First-principles data

Q: What does r2SCAN give for ZrRuGa intermetallic (space group P-62m)?
A: The number of 4p electrons per gallium atom in filled states is 2.2 and the DOS-weighted average of E − E_F over occupied Ga 4p states is -2.84 eV.

Task: estimate the r2SCAN result for Ba2MgPt2Sn3 intermetallic (space group Cm).
Answer: number of 5p electrons per barium atom in filled states 6.0, DOS-weighted average of E − E_F over occupied Ba 5p states -13.97 eV, number of 5d electrons per platinum atom in filled states 9.2, DOS-weighted average of E − E_F over occupied Pt 5d states -3.36 eV, number of 5s electrons per tin atom in filled states 1.6 and DOS-weighted average of E − E_F over occupied Sn 5s states -7.33 eV

Q: What does r2SCAN give for CaRh2In2 intermetallic (space group P4/mbm)?
A: The number of 4d electrons per rhodium atom in filled states is 8.6, the DOS-weighted average of E − E_F over occupied Rh 4d states is -2.13 eV, the number of 5s electrons per indium atom in filled states is 1.1, the DOS-weighted average of E − E_F over occupied In 5s states is -6.33 eV, the number of 5p electrons per indium atom in filled states is 2.2 and the DOS-weighted average of E − E_F over occupied In 5p states is -3.23 eV.

Q: What does r2SCAN give for Ga2Cd2PdMgGd3 (space group Amm2)?
A: The number of 4d electrons per cadmium atom in filled states is 9.9, the DOS-weighted average of E − E_F over occupied Cd 4d states is -8.92 eV, the number of 4s electrons per gallium atom in filled states is 1.3, the DOS-weighted average of E − E_F over occupied Ga 4s states is -6.03 eV, the number of 4p electrons per gallium atom in filled states is 2.8 and the DOS-weighted average of E − E_F over occupied Ga 4p states is -1.57 eV.

Task: estimate the r2SCAN result for LaNbGa intermetallic (space group P4/nmm).
Answer: number of 5d electrons per lanthanum atom in filled states 2.1, DOS-weighted average of E − E_F over occupied La 5d states -1.47 eV, number of 4f electrons per lanthanum atom in filled states 0.1, DOS-weighted average of E − E_F over occupied La 4f states -0.96 eV, number of 4d electrons per niobium atom in filled states 4.2 and DOS-weighted average of E − E_F over occupied Nb 4d states -1.36 eV

Q: What does r2SCAN give for ZrTi2Cu intermetallic (space group P4/mmm)?
A: The number of 4d electrons per zirconium atom in filled states is 3.3, the DOS-weighted average of E − E_F over occupied Zr 4d states is -1.50 eV, the number of 3d electrons per titanium atom in filled states is 2.9, the DOS-weighted average of E − E_F over occupied Ti 3d states is -1.40 eV, the number of 3d electrons per copper atom in filled states is 9.6 and the DOS-weighted average of E − E_F over occupied Cu 3d states is -3.58 eV.

Task: estimate the r2SCAN result for K2MgV2O7 (potassium magnesium vanadium oxide) (space group P42/mnm).
Answer: number of 3p electrons per potassium atom in filled states 6.0, VBM-referenced center of mass of the occupied K 3p partial DOS -10.73 eV, number of 3d electrons per vanadium atom in filled states 3.0, VBM-referenced center of mass of the occupied V 3d partial DOS -2.63 eV, number of 2p electrons per oxygen atom in filled states 4.9 and VBM-referenced center of mass of the occupied O 2p partial DOS -1.57 eV

Q: What does r2SCAN give for Cu2MnTe4 (space group Imma)?
A: The number of 3d electrons per copper atom in filled states is 9.7, the DOS-weighted average of E − E_F over occupied Cu 3d states is -3.03 eV, the number of 3d electrons per manganese atom in filled states is 5.5, the DOS-weighted average of E − E_F over occupied Mn 3d states is -3.40 eV, the number of 5s electrons per tellurium atom in filled states is 1.9 and the DOS-weighted average of E − E_F over occupied Te 5s states is -11.45 eV.

Q: What does r2SCAN+rVV10 give for C5H13NO7 (space group P21)?
A: The number of 2p electrons per nitrogen atom in filled states is 4.1 and the VBM-referenced center of mass of the occupied N 2p partial DOS is -7.00 eV.

Q: What does r2SCAN give for Sr6In2Ga intermetallic (space group Fmmm)?
A: The number of 4p electrons per gallium atom in filled states is 3.0 and the DOS-weighted average of E − E_F over occupied Ga 4p states is -1.08 eV.

Task: estimate the r2SCAN+rVV10 result for InSbTe3 (space group P21/m).
Answer: number of 5s electrons per indium atom in filled states 1.2, DOS-weighted average of E − E_F over occupied In 5s states -5.89 eV, number of 5p electrons per indium atom in filled states 1.8, number of 5s electrons per antimony atom in filled states 1.9, DOS-weighted average of E − E_F over occupied Sb 5s states -8.95 eV and number of 5p electrons per antimony atom in filled states 2.7

Q: What does r2SCAN+rVV10 give for C8H8Cl2N4Zn (space group Ccce)?
A: The number of 3d electrons per zinc atom in filled states is 10, the VBM-referenced center of mass of the occupied Zn 3d partial DOS is -4.49 eV, the number of 2p electrons per carbon atom in filled states is 2.8, the VBM-referenced center of mass of the occupied C 2p partial DOS is -5.65 eV, the number of 2p electrons per nitrogen atom in filled states is 3.6 and the VBM-referenced center of mass of the occupied N 2p partial DOS is -5.00 eV.